Crystal  System  Theory  Remark  Average initial-state Ta 4f BE shift due to the defect for 2 atoms 3.0 Å from its center [eV]  Initial-state Ta 4f BE shift due to the defect for the atom with the lower of 2 distinct values 3.1 Å from its center [eV]  Initial-state Ta 4f BE shift due to the defect for the atom with the higher of 2 distinct values 3.1 Å from its center [eV]  Initial-state contribution to the defect-induced Hf 4f binding-energy shift of an atom 3.1 Å from the defect's center [eV]  Initial-state contribution to the defect-induced Ta 4f binding-energy shift of an atom 3.2 Å from the defect's center [eV]  Initial-state contribution to the defect-induced Ta 4f binding-energy shift of an atom 3.3 Å from the defect's center [eV]
TaN(001)/a-HfO2/TaN(001) (+4.8 O/nm²)  Al on Ta's site (in the electrode's outer plane; nearest its centre are Al at 0.0 Å, O at 1.8 Å and N at 1.9 Å) in a stack  PBEsol on r²SCAN geometries  atoms' shifts narrowly missed their lab check; one small model of the interface; the stack has a lower, rebuilt form  0.07  -0.05  0.04  -0.04  0.01  -0.05